crystal; space group; functional; remark; ΔH_mix relative to InP (F-43m) and AlP (F-43m) [meV/atom]
ordered Al0.75In0.25P; P-43m; MS2; doubtful: it includes the strain energy of another functional's geometry; 11.81
ordered Al0.5In0.5P; P-4m2; GFN1-xTB (tight binding); -; -192.9